Within r2SCAN, AuMg₈Rh₃ (C2/m) is found to have an average distance d_avg from Rh to the 8 nearest atoms of 2.681 Å and an average distance d_avg from Au to the 8 nearest atoms of 2.739 Å.
Within PBEsol, Al₆CoPtRh₄ (Amm2) is found to have an average distance d_avg from Rh to the 8 nearest atoms of 2.574 Å.